Calculated properties

Compound & Space group & Case & Functional & Result \\
\hline
In$_3$NAs$_2$ & P3m1 & 3 GPa & LDA & density of states within about 0.4 eV of the Fermi level 0.121 states/eV per atom \\
LaCu2AsP & Fmm2 & - & r²SCAN & density of states within about 0.4 eV of the Fermi level 0.362 states/eV per atom; energy relative to the Cmcm order -1.172 meV/atom \\
Ti$_3$VC$_2$P$_2$ & P$\bar{3}$m1 & +2.4% uniaxial strain parallel to [0001] & r2SCAN-L & density of states within about 0.4 eV of the Fermi level 0.467 states/eV per atom \\
Sc$_2$MnPt$_9$ & P4/mmm & - & r²SCAN & density of states within about 0.4 eV of the Fermi level 0.680 states/eV per atom; spin polarisation near the Fermi level 8.98 %; largest spin moment on one atom 4.212 μB \\